alpha-Zr2N2S, -1.5% biaxial strain parallel to (0001)
functional: PBEsol
strain perpendicular to the (0001) plane: 1.191 %

wurtzite ZnO in P63mc, -2.4% biaxial strain in the (0001) plane
functional: PBEsol
strain perpendicular to the (0001) plane: 2.391 %

YScGaN3 in P3m1, -2.25% biaxial strain in the (0001) plane
functional: PBEsol
strain perpendicular to the (0001) plane: 1.189 %

wurtzite InN, -2.4% biaxial strain parallel to (0001)
functional: PBEsol
strain perpendicular to the (0001) plane: 1.873 %

rhombohedral Sb, +1% biaxial strain parallel to (0001)
functional: PBEsol
strain perpendicular to the (0001) plane: -1.061 %

hexagonal diamond Si, +3% biaxial strain parallel to (0001)
functional: r2SCAN
strain perpendicular to the (0001) plane: -0.804 %

trigonal YScAlN3 in P3m1, trigonal, -3% biaxial strain parallel to (0001)
functional: PBEsol
strain perpendicular to the (0001) plane: 1.366 %

MgZnSSe in P3m1, -1.5% biaxial strain in the (0001) plane
functional: PBEsol
strain perpendicular to the (0001) plane: 1.085 %